DFT results

[HSE06 on r2SCAN geometries] amorphous multicomponent oxide with In, Ga and Zn cations in a mole ratio of 10:1:1, In atom (bonded to 5 O at 2.10 to 2.32 Å), quenched structure 5, no defects (remark: such values missed their lab check, which had only other elements; a learned potential made the glass): ¹¹⁵In NMR quadrupolar coupling parameter C_Q = 76 MHz